Simulation summary

At the r2SCAN on PBEsol geometries level, Al_Mo at the 1/2⟨111⟩ edge dislocation in molybdenum (space group Im-3m) (slip vector 1/2⟨111⟩ on (110), line sense along ⟨112⟩, one defect per 7.7 Å of dislocation length) (remark: this method missed its lab check in other metals) shows an Eb to the dislocation, positive if attractive of 0.51 eV. At the HSE06 on r2SCAN geometries level, substitutional V on the Si site at the Si-core 30° Shockley partial in the basal plane of silicon carbide (space group P63mc) (4H polytype, Burgers vector 1/3⟨1-100⟩, line along ⟨11-20⟩, glide plane (0001), core structure: glide set, with its core atoms paired along the line, one defect per 12.3 Å of line) (remark: the same calculation in r2SCAN missed its lab check in Si) shows an Eb to the dislocation (q = 0, Eb > 0 attractive) of 0.65 eV, an Eb to the dislocation (q = +1, Eb > 0 attractive) of 0.43 eV and an Eb to the dislocation (q = -1, Eb > 0 attractive) of 0.70 eV. At the HSE06 on r2SCAN geometries level, O substituting for As at the Ga core of a 30° Shockley partial in gallium arsenide (space group F-43m) (Burgers vector 1/6⟨112⟩, line along ⟨110⟩, glide plane (111), core structure: glide set, with its core atoms paired along the line, one defect per 16.0 Å of line) (remark: the same calculation in r2SCAN missed its lab check in Si; includes the potential of a charged line, which depends on the cell) shows a defect–dislocation interaction energy, attraction counted as positive, Fermi energy 0.42 eV above the valence band edge of 0.98 eV and a defect–dislocation interaction energy, attraction counted as positive, Fermi energy 1.27 eV above the valence band edge of 0.80 eV. According to HSE06 on r2SCAN geometries, interstitial H at the Frank partial of interstitial type in Si (space group Fd-3m) (Burgers vector 1/3⟨111⟩, line along ⟨110⟩, fault plane (111), core structure: 5/7 ring, with every atom fourfold, one defect per 15.4 Å of line) (remark: the same calculation in r2SCAN missed its lab check) has a defect–dislocation interaction energy at EF = Eg/2 above the VBM, attraction counted as positive, charge 0 at the core and +1 in bulk of 0.71 eV and an Eb to the dislocation (q = +1, Eb > 0 attractive) of 0.68 eV. According to r2SCAN on RPBE geometries, S on Co's site at the basal ⟨a⟩ edge dislocation in Co (space group P63/mmc) (Burgers vector 1/3⟨11-20⟩, line along ⟨1-100⟩, glide plane (0001), one defect per 8.7 Å of line) (remark: this method missed its lab check in other metals; this method wrongly puts fcc cobalt below hcp) has an Eb to the dislocation, positive if attractive of 0.06 eV. According to RPBE on PBEsol geometries, substitutional Bi on the Ta site at the 1/2⟨111⟩ screw dislocation in tantalum (space group Im-3m) (Burgers vector b = 1/2⟨111⟩, ξ = ⟨111⟩, linear defect density of 1 per 8.5 Å) (remark: the same calculation in r2SCAN missed its lab check) has an Eb to the dislocation, positive if attractive of 0.12 eV. According to r2SCAN on PBEsol geometries, Ru_W at the 1/2⟨111⟩ edge dislocation in tungsten (space group Im-3m) (slip vector 1/2⟨111⟩ on (110), line sense along ⟨112⟩, one defect per 7.7 Å of dislocation length) (remark: this method missed its lab check) has an Eb to the dislocation, positive if attractive of 1.35 eV. According to r2SCAN on PBEsol geometries, Ar solute substituting for Cu at the 60° dislocation with Burgers vector 1/2⟨110⟩ in copper (space group Fm-3m) (slip vector 1/2⟨110⟩ on (111), line sense along ⟨110⟩, one defect per 7.6 Å of dislocation length) (remark: this method missed its lab check) has an Eb to the dislocation, positive if attractive of 0.84 eV. At the r2SCAN on PBEsol geometries level, substitutional Mg on the Ru site at a prismatic ⟨a⟩ edge dislocation in ruthenium (space group P63/mmc) (dislocation with 1/3⟨11-20⟩ Burgers vector on the (1-100) slip plane, line sense along [0001], supercell length 8.5 Å per defect along the line) (remark: this method missed its lab check in other metals) shows an Eb to the dislocation, positive if attractive of 1.88 eV. At the dielectric-dependent r2SCAN hybrid on r2SCAN geometries level, P on N's site at the threading edge (a-type) dislocation in GaN (space group P63mc) (Burgers vector 1/3⟨11-20⟩, line along [0001], glide plane (1-100), core structure: 5/7 ring, one defect per 10.4 Å of line) (remark: the same calculation in r2SCAN missed its lab check in Si) shows an Eb to the dislocation, attraction positive, EF − E_VBM = 51% of Eg, q = +1 at the core and 0 in the bulk of 2.97 eV. According to PBEsol, Re on Al's site at the 1/2⟨110⟩ edge dislocation in Al (space group Fm-3m) (Burgers vector 1/2⟨110⟩, line along ⟨112⟩, glide plane (111), one defect per 9.8 Å of line) (remark: the same calculation in r2SCAN missed its lab check) has an Eb to the dislocation, positive if attractive of 0.07 eV. At the RPBE on PBEsol geometries level, Cu_Ir at the 1/2⟨110⟩ edge dislocation in iridium (space group Fm-3m) (slip vector 1/2⟨110⟩ on (111), line sense along ⟨112⟩, one defect per 9.4 Å of dislocation length) (remark: the same calculation in r2SCAN missed its lab check in other metals) shows an Eb to the dislocation, positive if attractive of 0.51 eV. According to r2SCAN, the Al monovacancy at a mixed-type threading dislocation (b = a + c) in aluminum nitride (space group P63mc) (slip vector 1/3⟨11-23⟩, slip plane (1-100), line sense [0001], minimum-energy core found, single defect in a cell 10.0 Å long along the line) (remark: this method missed its lab check in Si; the core shifts or is rebuilt, so it depends on the defects' spacing; may not be converged with the cell's size) has a defect–dislocation interaction energy, attraction counted as positive, Fermi energy 0.9 eV above the valence band edge of 6.43 eV and a defect–dislocation interaction energy, attraction counted as positive, Fermi energy 3.58 eV above the valence band edge of 4.53 eV. According to PBEsol, substitutional Ag on the Ti site at a prismatic ⟨a⟩ edge dislocation in titanium (space group P63/mmc) (dislocation with 1/3⟨11-20⟩ Burgers vector on the (1-100) slip plane, line sense along [0001], supercell length 9.2 Å per defect along the line) (remark: the same calculation in r2SCAN missed its lab check in other metals) has an Eb to the dislocation, positive if attractive of 0.27 eV. At the r2SCAN level, Be on Ga's site at the perfect screw dislocation in GaP (space group F-43m) (Burgers vector 1/2⟨110⟩, line along ⟨110⟩, core structure: glide set, reconstructed with a double period, one defect per 15.4 Å of line) (remark: this method missed its lab check in Si) shows an Eb to the dislocation (q = -1, Eb > 0 attractive) of 0.10 eV. At the RPBE on PBEsol geometries level, Os on Rh's site at the 1/2⟨110⟩ edge dislocation in Rh (space group Fm-3m) (Burgers vector 1/2⟨110⟩, line along ⟨112⟩, glide plane (111), one defect per 9.3 Å of line) (remark: the same calculation in r2SCAN missed its lab check in other metals) shows an Eb to the dislocation, positive if attractive of 0.00 eV. According to HSE06 on r2SCAN geometries, interstitial H at the perfect screw dislocation in Ge (space group Fd-3m) (Burgers vector 1/2⟨110⟩, line along ⟨110⟩, core structure: glide set, reconstructed with a double period, one defect per 16.1 Å of line) (remark: the same calculation in r2SCAN missed its lab check in Si; an electronic state is unsure) has an Eb to the dislocation, attraction positive, EF − E_VBM = 48% of Eg, q = 0 at the core and +1 in the bulk of 0.84 eV, an Eb to the dislocation (q = +1, Eb > 0 attractive) of 0.75 eV and an Eb to the dislocation (q = -1, Eb > 0 attractive) of 1.03 eV.